Simulation summary

Task: estimate the r2SCAN+rVV10 result for a shorted capacitor of polar (Pca21) Hf0.5Zr0.5O2 (001) between Mo(110) electrodes (8 cation planes thick, ordered alloy, bcc Mo strained to fit the film, abrupt single-domain model, polarization counted from cubic fluorite, polarized from bottom to top, with one O vacancy between cation planes 1 and 2 from the bottom, on a site that is threefold in the bulk, one per 79 Å², neutral cell) (remark: not checked against measurements).
Answer: distance from the emptied site to the nearest Zr (after relaxation) 2.38 Å, distance from the emptied site to the nearest O (after relaxation) 2.24 Å and distance from the emptied site to the nearest Hf (after relaxation) 2.28 Å